First-principles data

moganite (silica), [010]–[001] shear strain: +1.5% by DFT-HSE06 -> calculated bandgap 7.78 eV; vs experiment: unstrained SiO2 (α-quartz, P3121): band gap 8.9 eV
Zr$_{3}$AlP [Cmcm, No. 63] by SOGGA11 -> calculated bandgap 0.00 eV
ZrSeTe [Immm], at 4.5 GPa by HSE06+D3(BJ) -> calculated bandgap 0.00 eV
C$_{4}$HP$_{5}$ [P2$_{1}$/c, No. 14] by rVV10 (remark: doubtful: a missing or small moment may come from starting with too little spin, or none) -> calculated bandgap 0.00 eV